Simulation summary

Crystal, Space group, Case, Method, Calculated electronic band gap [eV], expt.
zinc-blende CuCl, F-43m, on the r2SCAN structure, HISS, 3.12, band gap 3.4 eV (zincblende)
rutile SnO2, P42/mnm, on the r2SCAN structure, PBEsol-1/2, 3.17, band gap 3.6 eV (n-type)